Simulation summary

1. non-crystalline Si₃N₄ with 4.3 surface NH₂ and 4.3 surface NH per square nanometer, reaction N-[C4H8O]* + Mo(NtBu)2(NMe2)2 → N-Mo(NtBu)2(NMe2)* + [C4H8O]NMe2* (Mo(NtBu)2(NMe2)2 = bis(tert-butylimido)bis(dimethylamido)molybdenum) at a full inhibitor layer of butanal (bound by butanal → C4H8O*; 0.9 per nm²), 10 Pa gas pressure, 1.16 nm² cell: transition-state theory on rev-vdW-DF2//r²SCAN+rVV10 (remark: not checked against measurements; crowded by its periodic images; from a constrained structure, not a true saddle; its edge-sharing tetrahedra may be unusually reactive; one patch of a glass that a learned potential made; the slab has a lower form; with estimated vibrations) log10 of the rate constant of the reaction from the adsorbed state in s⁻¹ (250 °C) -38.5